r2SCAN+rVV10 gives cubic rocksalt (B1) AlN with indium and yttrium substituting 12.5% and 12.5% of the cations, respectively (unstressed, disorder represented by a single Al36In6Y6N48 quasirandom cell) a volume per cation of 19.43 Å3. r²SCAN gives an In atom (bonded to 5 O; to 6 O without the defect; 2.92 Å from the defect) at interstitial H (charge -1; as H on metal; nearest metals Ga at 1.6 Å, Ga at 2.9 Å, In at 2.9 Å, In at 3.0 Å and Ga at 3.2 Å) in amorphous indium-gallium oxide (3:1 In:Ga) (remark: such values missed their lab check, which had only other elements; a learned potential made the glass; usually not the lowest form at this charge) a ¹¹⁵In nuclear quadrupole coupling constant (C_Q) of -183 MHz and a quadrupole asymmetry parameter η of 0.73. LAK + Landauer transport predicts that Sn at the Σ3 (111)[1-10] symmetric tilt grain boundary (coherent twin) in fcc Rh (substituting for Rh, 3.2 solute atoms per nm²) (remark: the same calculation in r2SCAN missed its lab check on pure metals' clean boundaries; the solute hardly binds there; the solute's site lies off the boundary plane; may not be converged) has an additional specific resistance due to the solute of 0.231 fΩ m², an AR of 0.299 fΩ m², an electron reflection coefficient R (mean) of 40.1 % and an area-normalized Landauer conductance of 1.341 ×10¹⁵ S/m². DD-PBE0 on HSE06 geometries predicts that the Ca-Zr pair (Ca(Al)–Zr(Al)) in alpha-alumina [R-3c] (charge +2, spin 1, about C1 symmetry, nucleus: Al with 6 O at 1.80 to 2.19 Å, 2.19 Å from the atom with the most spin) has a ²⁷Al nuclear quadrupole coupling constant (NQCC) of -6.52 MHz and an atomic spin population (Voronoi partitioning) of -0.008 electrons. HSE06 on r2SCAN geometries predicts that an O atom (bonded to 4 In; to 3 In without the defect; 3.50 Å from the defect) at interstitial H (charge -1; as a hydroxyl; nearest metals In at 2.5 Å, In at 2.7 Å, In at 2.8 Å, In at 2.9 Å and In at 2.9 Å) in amorphous In2O3 (remark: such values missed their lab check; a learned potential made the glass; it may ionize in a larger cell; metals trap two of the electrons, and in HSE06 such forms are almost never as stable as charge +1; includes a lasting rearrangement of the glass) has a nuclear quadrupole coupling constant C_Q of ¹⁷O of -3.16 MHz. GGA-PBEsol gives the band of the Ga-O stretch of OH bonded to Ga and In (one mode per cell) at the reacting site after the step O-MoO2Cl* + H2O → O-MoO2(OH)* + HCl (earlier: MoO2Cl2 binds at O-H and loses Cl as HCl) on a-InGaZnO4 terminated by OH at an areal density of 6.9 nm⁻² (cell covering 1.2 square nanometres) (remark: not checked against measurements; one small patch, and a learned potential made the glass; the product may have lower forms; rough, from few k-points) an integrated IR absorption intensity per cell, summed over both in-plane polarisations of 130 km/mol. rev-vdW-DF2 predicts that the band of the symmetric N-H stretch of NH2 bonded to Hf (the lower in wavenumber of 2 such; one mode per cell) at the reacting site after the step N-HfCl2(NH2)* + NH3 → N-HfCl(NH2)2* + HCl (earlier: HfCl4 binds at N-H and loses Cl as HCl, then NH3 replaces the grafted group's Cl with NH2, releasing HCl) on NH2/NH-terminated β-Si3N4(0001) (6.0 NH2 nm⁻², 6.0 NH nm⁻²) (cell covering 1.5 square nanometres) (remark: the product may have lower forms) has a mean bond length ⟨r⟩ of the stretching bonds of 1.028 Å. TASK on r2SCAN geometries gives AlAs (space group F-43m) doped with Ge to 1.4×10²¹ cm⁻³ (6.25% substitution of As) (without spin-orbit coupling, periodic arrangement of neutral dopant atoms, undoped bulk r2SCAN cell dimensions) (remark: the same calculation in HSE06 missed its lab check; the mass is rough, as the band is strongly mixed) an optical effective mass of holes m*_opt of 0.557 m_e and an unscreened plasma frequency of 1.84 eV. r²SCAN gives a Ga atom (neighbours O at 1.81, 1.85 and 1.90 Å; H at 1.58 Å; nearest metal In at 2.95 Å; 1.58 Å from the defect) at an O vacancy holding one H (charge 0; as H on metal; the missing O was bonded to 1 In and 3 Ga; nearest metals Ga at 1.4 Å, Ga at 2.2 Å, In at 2.3 Å, Ga at 2.7 Å and Ga at 3.3 Å) in amorphous indium-gallium oxide (1:2 In:Ga) (remark: a learned potential made the glass; it may ionize in a larger cell; this form is never the stable one in HSE06) a N_s↑ − N_s↓ in the atom's PAW sphere of 0.043 electrons, a l = 1 projected spin population in the atom's PAW augmentation sphere of 0.044 electrons and a d-projected spin population within the atomic PAW sphere of 0.001 electrons. optB86b-vdW predicts that a bilayer of WSiGeN4 (N-Si-N-W-N-Ge-N from the bottom) on WSiGeN4 (N-Ge-N-W-N-Si-N from the bottom) in AbBcBbA CbBaBbC stacking (sites lettered from the bottom, anions in capitals) (remark: not checked against measurements) has a total energy minus that of the AbBcBbA BaAcAaB stacking of 48.94 meV per unit cell, a vdW gap d_vdW (atomic plane to atomic plane) of 3.124 Å, an interlayer shear frequency ω_S in the rigid-layer model of 7.2 cm-1 and a rigid-layer breathing mode frequency of 24.2 cm-1. HSE06 on r2SCAN geometries gives an O atom (bonded to 1 In and 2 Ga; 3.07 Å from the defect) at an O vacancy (charge +2; the missing O was bonded to 2 Ga and 1 Zn; nearest metals Zn at 2.2 Å, In at 2.5 Å, Ga at 2.7 Å, Ga at 3.0 Å and Zn at 3.2 Å) in a-In–Ga–Zn–O with cation ratio In:Ga:Zn = 2:3:1 (remark: such values missed their lab check; a learned potential made the glass) a nuclear quadrupole coupling constant C_Q of ¹⁷O of 6.17 MHz. HSE predicts that a Si dangling bond (backed by three Si, a centre of the Pb family) near the interface of SiO2 on Si(001) (0.9 Å into the Si from interface 1, total charge 0, reaction: Si-Cl + H2O → Si-OH + HCl) (remark: one path at one site in one model; not checked against measurements) has an E(initial) w.r.t. isolated passivated site (q = 0) + gas-phase H2O of 0.04 eV.